Simulation summary

[rev-vdW-DF2] monoclinic HfSn2Te6 in C2/m, No. 12: formation energy = -0.32 eV atom⁻¹
[GAM] monoclinic NaZrPO5 in C2/c, No. 15: median photon energy hν for optical transitions = 9.132 eV
[optB86b-vdW] cubic Mn3Se4 in Fd-3m, No. 227 (remark: not the ground state; doubtful: the result may owe much to the strain of another method's geometry): N(E) within ~0.4 eV of EF = 0.714 states/eV per atom, spin polarization around the Fermi energy = 14.69 %, largest atomic spin magnetic moment = 4.116 μ_B
[PET-OMat-S (machine-learned potential)] monoclinic Pt3SSe3Te2 in Cm, No. 8, +1% equibiaxial strain in (001): volume = 23.2 Å^3/atom
[PBEsol+SOC] tetragonal Ni5Cu in P4/mmm, No. 123: magnetic moment per atom = 0.45 μB/atom
[HSE06] orthorhombic Eu2PtCuAl4 in Amm2, No. 38: N(E) within ~0.2 eV of EF = 0.398 states/eV per atom, spin polarization around the Fermi energy = -0.56 %, largest atomic spin magnetic moment = 6.981 μ_B
[PBEsol] tetragonal CePt2Al2 in P4/nmm, No. 129: magnetic moment per atom = 0.12 μB/atom
[HSE06] tetragonal La12In3Al in P4/mmm, No. 123: formation energy = -0.33 eV atom⁻¹